First-principles data

GaCr5Se8 in F-43m
functional: r²SCAN
shear elastic modulus: 31.9 GPa
E-modulus: 84.0 GPa
Poisson coefficient: 0.32
theoretical density: 5.34 g/cm3
bulk modulus of elasticity: 75.7 GPa
universal anisotropy index A^U: 0.21

RbKMn2Br6 in C2/c
functional: HSE
calculated band gap: 4.9 eV